With HSE06, we obtain for Nb5Ca2Na2RbO16 (space group P4/mmm) a calculated VBM–CBM gap of 3.0 eV.
With HSE06, we obtain for Sc2ZrO5 (space group Pnma) a calculated VBM–CBM gap of 4.9 eV.
With HSE06, we obtain for GaYTeO6 (space group P-31c) a calculated VBM–CBM gap of 5.5 eV.
Calculations on In3Rh4Tb2 (space group Cmce) with r2SCAN (remark: 4f levels left out) yield a calculated VBM–CBM gap of 0.0 eV.